Relaxed structures from a DFT study of C on Si's site near the interface of SiO2 on 4H-SiC(11-20)

They can include metastable forms and reference structures, such as a clean host or a free molecule. Learned potentials proposed many of the starting structures, and made any amorphous part.

A periodic cell (C161H8O114Si211, charge -2), relaxed in HSE06:
494
Lattice="10.6618 10.0772 0 -10.6618 10.0772 0 0.455 0.5969 26.1351" pbc="T T T"
C -2.567 12.204 0.516
C 6.416 9.531 0.626
Si -7.817 10.218 0.649
Si 2.778 10.234 0.625
Si -2.723 10.294 0.645
C -7.816 12.139 0.609
C 2.824 12.158 0.596
C 8.11 12.203 0.551
Si 4.58 5.172 0.726
C -6.122 7.078 0.679
C 4.539 7.073 0.667
C -0.624 7.221 0.743
Si 6.333 7.627 0.676
Si -4.353 7.757 0.658
C 1.054 9.52 0.742
Si 8.121 10.297 0.738
Si 4.578 15.283 0.747
Si 1.047 2.633 0.787
C 0.936 4.528 0.786
C -4.328 4.6 0.848
Si -0.742 5.361 0.805
C -9.558 9.522 0.764
C -4.356 9.559 0.759
Si 1.011 12.717 0.775
Si -4.315 12.781 0.761
Si 6.334 12.816 0.788
C 0.932 14.616 0.797
C -4.327 14.675 0.836
Si -0.743 15.442 0.814
C -0.597 17.317 0.772
Si 1.151 7.678 0.886
Si 1.188 17.756 0.91
Si -1.668 12.786 2.107
Si 0.141 0.173 2.235
Si -1.634 2.737 2.152
C 3.68 4.549 2.249
C -3.403 7.113 2.223
C 7.27 7.113 2.232
Si 3.707 7.712 2.25
Si -1.644 7.802 2.227
C -6.995 9.612 2.241
C 3.664 9.618 2.197
C -1.682 9.677 2.213
C 9.022 9.666 2.246
Si -5.193 10.206 2.191
Si 0.08 10.25 2.21
Si 5.44 10.232 2.165
Si -6.942 12.735 2.202
Si 3.694 12.749 2.191
Si -1.613 17.854 2.247
C 0.127 2.058 2.276
C -1.633 4.621 2.286
Si -3.411 5.248 2.321
Si 1.912 5.164 2.291
Si -6.938 7.721 2.264
C -5.194 12.117 2.282
C 0.111 12.135 2.265
C 5.46 12.117 2.27
C 3.683 14.63 2.259
C -1.637 14.694 2.286
Si 1.91 15.242 2.3
Si -3.412 15.297 2.314
C 1.972 7.037 2.372
C 1.986 17.109 2.393
C 6.354 9.619 3.729
Si 2.787 10.245 3.744
Si -2.551 10.27 3.749
C 2.789 12.137 3.745
C -2.531 12.168 3.731
C 8.134 12.168 3.732
Si 1.018 2.683 3.803
C -4.312 4.574 3.826
C 1.015 4.565 3.826
Si -0.753 5.225 3.81
Si 4.579 5.199 3.781
C -6.048 7.1 3.791
C -0.754 7.122 3.784
C 4.608 7.102 3.777
Si 1.024 7.727 3.818
Si 6.377 7.732 3.766
Si -4.279 7.752 3.765
C -9.638 9.61 3.784
C -4.32 9.628 3.805
C 1.017 9.614 3.759
Si -7.861 10.242 3.765
Si 8.126 10.277 3.765
C -7.869 12.137 3.757
Si -4.312 12.756 3.784
Si 1.001 12.754 3.788
Si 6.351 12.766 3.787
C 1.014 14.638 3.829
C -4.314 14.654 3.827
Si -0.756 15.286 3.81
Si 4.58 15.283 3.789
C -0.748 17.192 3.798
Si 1.035 17.797 3.832
Si 0.13 0.17 5.314
C 0.126 2.061 5.335
Si -1.645 2.698 5.294
C -1.643 4.583 5.338
C 3.686 4.577 5.323
Si -3.419 5.215 5.338
Si 1.914 5.207 5.337
C -3.408 7.106 5.32
C 1.92 7.103 5.347
C 7.252 7.107 5.316
Si -6.959 7.728 5.311
Si -1.641 7.741 5.312
Si 3.696 7.725 5.303
C -6.977 9.616 5.317
C -1.651 9.628 5.307
C 3.685 9.615 5.291
C 9.01 9.627 5.309
Si -5.197 10.246 5.314
Si 0.125 10.245 5.3
Si 5.46 10.246 5.281
C -5.202 12.143 5.334
C 0.125 12.136 5.329
C 5.461 12.138 5.32
Si -6.976 12.761 5.297
Si -1.652 12.767 5.285
Si 3.681 12.762 5.289
C -1.645 14.658 5.341
C 3.687 14.651 5.325
Si -3.42 15.286 5.337
Si 1.913 15.281 5.339
Si -1.639 17.812 5.319
C 1.923 17.176 5.359
C -6.075 7.101 6.849
C 4.585 7.103 6.843
Si -4.3 7.732 6.844
Si 6.358 7.729 6.841
C 1.02 9.618 6.848
C 6.349 9.618 6.833
Si -7.866 10.246 6.843
Si 2.796 10.245 6.83
Si -2.537 10.251 6.838
Si 8.124 10.252 6.84
C -7.87 12.141 6.843
C -2.538 12.145 6.842
C 2.793 12.139 6.834
C 8.124 12.146 6.841
Si 1.018 2.689 6.864
C -4.308 4.577 6.871
C 1.023 4.577 6.875
Si -0.751 5.214 6.859
Si 4.579 5.207 6.852
C -0.746 7.108 6.855
Si 1.028 7.73 6.863
C -9.645 9.617 6.859
C -4.312 9.619 6.864
Si -4.314 12.765 6.857
Si 1.014 12.763 6.855
Si 6.347 12.766 6.852
C -4.309 14.656 6.874
C 1.022 14.652 6.875
Si -0.752 15.286 6.86
Si 4.58 15.285 6.853
C -0.747 17.184 6.859
Si 1.029 17.806 6.87
C 0.125 2.067 8.409
Si -1.649 2.692 8.382
C -1.639 4.579 8.394
C 3.69 4.575 8.394
Si -3.414 5.21 8.393
Si 1.917 5.208 8.401
C -3.408 7.104 8.384
C 1.922 7.104 8.399
C 7.251 7.105 8.381
Si -6.965 7.726 8.374
Si -1.635 7.731 8.382
Si 3.696 7.725 8.371
C -6.979 9.615 8.387
C -1.647 9.62 8.383
C 3.684 9.614 8.375
C 9.012 9.62 8.382
Si -5.201 10.247 8.387
Si 0.128 10.249 8.383
Si 5.459 10.246 8.371
Si 10.789 10.251 8.389
C -5.205 12.142 8.402
C 0.125 12.143 8.403
C 5.458 12.141 8.393
Si -6.981 12.763 8.376
Si -1.651 12.767 8.379
Si 3.68 12.763 8.368
C -1.641 14.656 8.394
C 3.69 14.651 8.391
Si -3.416 15.287 8.394
Si 1.916 15.285 8.399
C 1.921 17.181 8.402
Si -1.637 17.808 8.384
Si 1.013 2.69 9.948
C -4.301 4.576 9.933
C 1.031 4.578 9.944
Si -0.743 5.21 9.918
Si 4.586 5.204 9.925
C -6.067 7.098 9.9
C -0.736 7.104 9.918
C 4.593 7.098 9.899
Si -4.293 7.728 9.91
Si 1.034 7.73 9.926
Si 6.367 7.728 9.909
C -9.65 9.623 9.932
C -4.315 9.618 9.927
C 1.014 9.621 9.927
C 6.346 9.618 9.915
Si -7.872 10.243 9.917
Si -2.539 10.247 9.913
Si 2.791 10.242 9.909
Si 8.121 10.248 9.912
C -7.876 12.136 9.908
C -2.543 12.143 9.923
C 2.787 12.134 9.899
C 8.119 12.143 9.923
Si -4.319 12.765 9.936
Si 1.012 12.766 9.94
Si 6.344 12.765 9.931
C -4.301 14.654 9.936
C 1.03 14.654 9.941
Si -0.745 15.286 9.917
Si 4.586 15.281 9.92
C -0.738 17.182 9.919
Si 1.033 17.808 9.927
C -3.377 7.103 11.438
C 7.282 7.105 11.44
Si -6.955 7.713 11.423
Si 3.707 7.711 11.424
C -1.653 9.622 11.45
C 9.007 9.623 11.449
Si 5.442 10.251 11.446
Si -6.994 12.757 11.434
Si 3.669 12.756 11.424
C 0.111 2.081 11.511
Si -1.659 2.692 11.456
C -1.625 4.579 11.452
C 3.698 4.562 11.465
Si -3.403 5.207 11.457
Si 1.932 5.21 11.474
C 1.933 7.103 11.458
Si -1.608 7.735 11.451
C -6.983 9.603 11.456
C 3.679 9.602 11.45
Si -5.219 10.251 11.453
Si 0.121 10.257 11.464
C -5.218 12.144 11.481
C 5.444 12.143 11.475
C 0.111 12.157 11.501
Si -1.66 12.768 11.455
C 3.698 14.639 11.456
C -1.627 14.656 11.451
Si -3.404 15.284 11.461
Si 1.932 15.287 11.468
C 1.932 17.181 11.456
Si -1.61 17.813 11.452
Si 0.12 20.336 11.468
C -6.007 7.035 12.892
C 4.652 7.035 12.897
Si -4.274 7.739 12.944
Si 6.385 7.738 12.947
C -7.927 12.112 12.914
C 2.735 12.11 12.902
C -4.282 4.569 13.011
C 1.085 4.622 13.048
Si -0.709 5.231 12.962
Si 4.6 5.157 13.008
C -0.703 7.113 12.995
Si 1.078 7.743 13.006
C -4.356 9.628 12.983
C 1.001 9.619 12.999
C 6.305 9.629 12.98
Si -7.895 10.232 12.986
Si -2.577 10.226 12.979
Si 2.766 10.231 12.98
Si 8.083 10.227 12.977
C -2.577 12.124 12.99
C 8.084 12.124 12.988
Si -4.331 12.762 13.032
Si 1.018 12.8 13.042
Si 6.33 12.763 13.027
C -4.282 14.646 13.017
C 1.083 14.698 13.039
Si 4.6 15.235 12.995
Si -0.71 15.309 12.959
C -0.704 17.191 12.994
Si 1.078 17.822 13.002
C 1 19.698 13.002
Si 1.017 2.724 13.058
Si -1.684 2.732 14.432
Si -6.797 7.683 14.388
Si 3.861 7.684 14.393
Si -7.089 12.671 14.434
Si 3.57 12.671 14.42
Si -1.677 12.81 14.431
C -1.625 4.611 14.468
Si -3.376 5.302 14.485
C -3.396 7.16 14.488
C 2.079 7.209 14.531
C 7.262 7.161 14.495
Si -1.638 7.701 14.514
C -6.947 9.524 14.482
C 3.714 9.525 14.481
C -1.671 9.558 14.458
C 8.988 9.558 14.457
Si 0.038 10.22 14.495
Si 10.698 10.217 14.5
C -1.623 14.691 14.467
Si -3.375 15.378 14.49
C 2.083 17.286 14.519
Si -1.64 17.78 14.513
C 0.06 2.038 14.585
C 3.73 4.496 14.601
Si 1.997 5.327 14.596
Si -5.215 10.219 14.569
Si 5.445 10.22 14.567
C -5.302 12.117 14.558
C 0.068 12.12 14.565
C 5.357 12.118 14.553
C 3.726 14.573 14.576
Si 1.997 15.406 14.581
H -2.161 9.933 15.363
H 8.495 9.933 15.361
H -7.775 12.155 15.634
H 2.882 12.159 15.621
O -5.896 7.268 15.721
O 4.762 7.271 15.728
O -4.233 5.006 15.844
O 0.961 5.061 15.819
O -0.957 6.923 15.835
O -7.603 9.474 15.789
O -4.458 9.465 15.819
O 0.566 9.473 15.846
O 3.061 9.48 15.79
O 6.201 9.467 15.82
O 5.476 12.766 15.848
O 0.966 15.151 15.809
O -0.961 17.006 15.836
O 0.564 19.539 15.848
Si -0.645 5.316 15.9
O 0.365 12.536 15.936
O -5.17 12.759 15.854
O -4.226 15.084 15.853
Si -0.64 15.4 15.895
O 0.335 2.438 15.972
Si -4.358 7.82 15.962
Si 6.298 7.822 15.967
Si 1.785 8.414 15.96
O -2.173 12.418 15.961
O 8.458 12.42 15.955
Si -5.659 14.341 16.004
Si 4.989 14.352 15.976
Si 1.785 18.481 15.951
Si -0.973 2.812 16.929
Si -0.929 12.897 16.917
O -1.058 4.43 17.203
O -1.044 14.513 17.196
O 1.655 17.68 17.333
O -3.691 7.481 17.398
O 6.941 7.488 17.421
O 1.656 7.633 17.355
O 4.352 14.659 17.411
O 4.408 4.546 17.462
O -0.968 2.077 18.328
O -0.841 12.161 18.305
Si -3.52 8.122 18.899
Si 7.143 8.092 18.927
Si 1.698 17.84 18.939
Si 1.672 7.821 18.962
O -2.1 8.906 18.952
O 8.571 8.867 18.998
Si -6.111 14.352 19.045
Si 4.538 14.352 18.979
O -4.886 8.967 19.059
O 5.82 8.998 19.142
O -7.409 8.039 19.237
O 3.237 8.087 19.265
O 0.557 8.927 19.332
O 3.905 12.933 19.319
O 6.108 14.325 19.325
O 0.58 18.942 19.329
O -6.593 12.875 19.385
O -4.59 14.484 19.516
O -6.952 10.423 19.618
O 3.782 10.474 19.621
O 3.643 5.322 19.841
O 1.339 6.5 19.847
O 1.392 16.505 19.81
Si -1.323 2.107 19.902
Si -6.281 9.004 19.852
Si 4.385 9.03 19.876
Si -1.284 12.258 19.86
O -2.814 12.695 19.948
O 3.788 15.456 19.858
Si -0.892 9.268 19.989
Si -0.85 19.266 20.01
O -3.473 7.065 20.112
O 7.193 7.052 20.147
O 7.79 12.518 20.147
O 1.804 2.001 20.349
Si -7.273 11.791 20.338
Si 3.296 11.821 20.289
O 1.703 11.993 20.329
O 9.71 10.73 20.434
O -0.954 10.804 20.415
Si 6.873 13.745 20.629
O -0.453 3.184 20.717
O -0.436 13.341 20.694
Si -3.731 13.768 20.698
Si 2.414 5.728 20.793
Si 2.491 15.773 20.767
Si 1.014 2.986 21.346
O -2.939 4.855 21.287
O -3.663 10.318 21.268
Si 1.006 13.055 21.336
O 1.711 4.436 21.437
O -1.003 8.487 21.384
O -6.086 8.631 21.409
O 4.58 8.663 21.432
O 1.841 14.436 21.357
O -2.916 14.957 21.406
O -0.932 18.496 21.413
Si -3.496 6.34 21.558
Si -3.502 16.434 21.613
O 5.811 13.305 21.735
O 3.741 11.847 21.835
O -4.682 13.124 21.805
O -6.788 11.735 21.869
O 2.999 6.634 22.002
O 3.013 16.681 22.003
O -5.006 6.365 22.149
O 5.627 6.365 22.151
Si -6.264 7.358 22.392
Si 4.389 7.376 22.395
C -3.716 10.227 22.468
O -2.534 6.966 22.686
Si 5.018 12.295 22.696
O -2.599 17.152 22.735
O 1.01 2.308 22.818
Si -1.745 8.367 22.802
Si -5.493 12.136 22.758
O 0.987 12.442 22.827
Si -1.673 18.462 22.845
O 5.938 11.032 23.023
O 8.032 9.64 23.148
O -2.901 9.476 23.184
O -4.666 10.784 23.207
O -2.463 12.218 23.713
O -6.28 7.873 23.914
O 4.383 7.886 23.918
O -0.618 8.338 23.953
Si 7.229 10.78 23.963
O 8.108 12.143 23.973
O -0.531 18.373 23.991
O -0.583 3.796 24.095
O -6.056 12.862 24.074
O 4.556 13.009 24.05
O -0.553 14.06 24.13
Si 0.889 3.134 24.202
Si 0.842 13.293 24.196
O 2.295 3.958 24.356
O 2.251 14.127 24.361
O -3.066 14.737 24.418
O -3.057 4.586 24.473
Si -2.027 13.402 24.579
Si -1.991 3.347 24.794
Si -6.95 13.676 25.142
Si 3.646 13.756 25.145
Si -6.692 8.346 25.4
Si 3.949 8.347 25.396
Si -0.423 9.002 25.42
O 6.5 10.493 25.408
Si -0.351 19.062 25.438
O 4.348 5.052 25.538
O -3.239 7.431 25.498
O 7.421 7.437 25.483
O 0.932 9.949 25.54
O -6.76 9.985 25.492
O 3.869 9.984 25.496
Si -2.897 15.888 25.533
Si -2.908 5.827 25.55
O -1.594 10.057 25.565
O 9.154 10.119 25.555
O 0.78 12.546 25.634
O 4.335 15.172 25.566
O 0.972 20.041 25.563
O 0.775 2.452 25.664
O -1.298 5.645 25.718
O 2.463 7.744 25.712
H -4.66 12.967 25.745
O -1.299 15.825 25.729
O 2.471 17.833 25.719
H 6.025 12.967 25.757
H 1.923 5.517 26.052
H 1.91 15.613 26.061
